Computed values

compound	symmetry	method	remark	result
ordered CdS0.5Se0.5	R3m	DFT (PBEsol)	-	hole eff. mass (directional harmonic avg.) 0.190 mₑ
post-perovskite CaRuO3	-	SevenNet-0 (machine-learned potential)	without LO-TO splitting	ω_max(Γ) 527 cm^-1